Calculated properties

- Sr2PdTiO6 in P-62c: DFT-r2SCAN D_calc 5.72 g/cm^3, E_hull (compound itself excluded from the hull) -1 meV per atom, crystal binding energy relative to isolated atoms 5.48 eV/atom
- B3AsS6 in Pa-3: DFT-r2SCAN D_calc 1.97 g/cm^3, crystal binding energy relative to isolated atoms 4.36 eV/atom